First-principles data

r²SCAN predicts that a Ga atom (bonded to 4 O at 1.81 to 1.92 Å) in InGaZnO$_{4}$ (amorphous) (quenched structure 5, no defects) (remark: such values missed their lab check; a learned potential made the glass) has a ⁷¹Ga quadrupole coupling C_Q (eQV_zz/h) of 20.6 MHz and an EFG asymmetry parameter η of 0.67.